According to r2SCAN ΔSCF, an O atom (neighbours Ga at 1.94 Å (which has 4 O), Zn at 1.98 Å (5 O), In at 2.16 Å (6 O), In at 2.17 Å (6 O); 2.43 Å from the defect) at interstitial H (charge -1; as H on metal; nearest metals Ga at 1.6 Å, Zn at 1.8 Å, Ga at 2.9 Å, In at 3.0 Å and Ga at 3.2 Å) in amorphous InGaZnO4 (remark: not checked against measurements; a learned potential made the glass; usually not the lowest form at this charge; without the cell's charged background, about 0.2 eV higher per unit of positive charge) has a ΔBE(O 1s) relative to the O mean in the defect-free film of -0.11 eV.
At the RPBE ΔSCF on r2SCAN+rVV10 geometries level, an O atom (bonded to C, and to 2 Mo of the surface) of intact adsorbed tricarbonyl(2,3-dimethylbutadiene)ruthenium on O(2×1)/Mo(110) with threefold-hollow adsorption at θ_O = 0.5 (0.89 nm⁻² coverage) (remark: not checked against measurements; at best metastable, as a reacted form is lower) shows a work-function-corrected O 1s binding-energy shift (φ of the adsorbate-free surface added) relative to C-bound O in the free Ru(dmbd)(CO)<sub>3</sub> molecule of -2.79 eV.
At the r2SCAN ΔSCF on r2SCAN+rVV10 geometries level, an O atom (bonded to Mo) of intact adsorbed MoOCl4 on α-cristobalite SiO2(101) with 4.9 single silanols per nm² (coverage 0.61 per nm²) (remark: not checked against measurements) shows a ΔE<sub>B</sub>(O 1s) relative to Mo-bonded O in MoOCl<sub>4</sub> gas of -1.13 eV, an initial-state component of the O 1s binding energy shift with respect to O bound to Mo in gaseous MoOCl<sub>4</sub> of -0.35 eV and a final-state term of ΔBE(O 1s) vs. gas-phase MoOCl<sub>4</sub> (reference O bonded to Mo) of -0.78 eV.
At the HSE06 ΔSCF on r2SCAN+rVV10 geometries level, an O atom (in C5H7O2; bonded to C, and to Zr of the surface; one of 2 alike) of reacted acetylacetone (enol) (split into C5H7O2 (on Zr) and H (on O)) on clean (-111)-oriented monoclinic ZrO<sub>2</sub> surface (0.75 nm⁻² coverage) (remark: not checked against measurements; other products may be lower) shows an O 1s binding energy shift relative to O bonded to C in gas-phase acetylacetone of -0.66 eV.
At the PBEsol ΔSCF on r2SCAN geometries level, an added O atom (bonded to 6 W at 1.96 to 2.52 Å; 3.0 Å into the electrode from the electrode's outer plane that the polarization points towards) at interstitial O (3.0 Å into the electrode from the electrode's outer plane that the polarization points towards) in a stack of o-phase Hf<sub>0.5</sub>Zr<sub>0.5</sub>O<sub>2</sub> with W(001) top and bottom electrodes and 6.0 added O per nm² (remark: atoms' shifts narrowly missed their lab check; one small model of the interface; the stack has a lower, rebuilt form; the shift's zero is unsure by a few tenths of an eV; includes this model's interface dipole) shows a core-level O 1s binding-energy shift (relative to the mean line 3 to 5.5 Å from the metal in the orthorhombic Hf0.5Zr0.5O2 without the defect) of 1.82 eV, an initial-state part of the O 1s shift (relative to the mean line 3 to 5.5 Å from the metal in the orthorhombic Hf0.5Zr0.5O2 without the defect) of 2.79 eV and a final-state (screening) part of the O 1s shift (relative to the mean line 3 to 5.5 Å from the metal in the orthorhombic Hf0.5Zr0.5O2 without the defect) of -0.97 eV.
According to HSE06 ΔSCF on r2SCAN geometries, an O atom (neighbours Ga at 1.87 Å (which has 4 O), Ga at 1.90 Å (4 O), Ga at 1.92 Å (4 O); 2.81 Å from the defect) at an O vacancy (charge 0; the missing O was bonded to 3 Ga; nearest metals Ga at 1.5 Å, Ga at 1.6 Å, Ga at 2.2 Å, Ga at 3.4 Å and Ga at 3.5 Å) in Ga<sub>2</sub>O<sub>3</sub> (amorphous) (remark: not checked against measurements; a learned potential made the glass) has a ΔBE(O 1s) relative to the O mean in the defect-free film of 0.75 eV.
According to r2SCAN ΔSCF on HSE06 geometries, an O atom (bonded to 2 Si at 1.64 Å with an angle of 133°; 2.9 Å from the defect's centre; 0.2 Å into the amorphous SiO2 from the interface) at a regular Si-Si bond with added F (charge +1; 1.2 Å into the Si from the interface) in a stack of nitrided SiO2 on Si(001) (remark: atoms' shifts narrowly missed their lab check; one small model of the interface) has an O 1s core-level shift (CLS) referenced to the same atom in the defect-free cell of 0.80 eV.
According to PBEsol ΔSCF on r2SCAN+rVV10 geometries, an O atom (in C5H13AlO; bonded to C and Al, and to Si of the surface) of reacted AlMe2(OiPr) (turned into C5H13AlFO (with F from the slab, on Si)) on F/Si(100)-(2×1) (1 ML, one F per dimer atom) (0.85 nm⁻² coverage) (remark: not checked against measurements; other products may be lower) has a BE(O 1s) − BE(O 1s of O bonded to C and Al in AlMe2(OiPr) gas) of 1.73 eV.
According to HSE06 ΔSCF on r2SCAN geometries, a vacancy of La in hexagonal La2O3 (space group P-3m1) (charge -3, atom: O with 3 La at 2.29 to 2.32 Å, 2.5 Å from the defect) (remark: such values missed their lab check) has an O 1s core-level shift relative to the same site in the perfect crystal of -0.76 eV and an O 1s XPS chemical shift vs. the mean of all oxygen sites in the defect-free crystal of -0.63 eV.
At the HSE06 ΔSCF level, an O atom (bonded to 3 Hf at 2.05 to 2.10 Å; 1.5 Å into the amorphous HfO2 from the interface) in a stack of amorphous La<sub>2</sub>O<sub>3</sub> film on amorphous HfO<sub>2</sub> (remark: atoms' shifts narrowly missed their lab check; one small model of the interface; includes this model's interface dipole) shows an E<sub>B</sub> − ⟨E<sub>B</sub>⟩ for O 1s (average taken inside the amorphous La<sub>2</sub>O<sub>3</sub>) of 1.30 eV.
At the r2SCAN ΔSCF level, Hf-site Si (Si<sub>Hf</sub>) in monoclinic hafnium(IV) oxide (space group P2<sub>1</sub>/c) (charge 0, atom: O with 1 Si at 1.71 Å and 3 Hf at 2.35 to 2.77 Å, 1.7 Å from the defect) (remark: such values missed their lab check) shows an O 1s core-level shift relative to the same site in the perfect crystal of 0.36 eV, an O 1s XPS chemical shift vs. the mean of all oxygen sites in the defect-free crystal of 0.60 eV, an initial-state O 1s binding-energy shift with respect to the corresponding site in the pristine crystal of 0.24 eV and a final-state contribution to the O 1s core-level shift relative to the same site in the perfect crystal of 0.12 eV.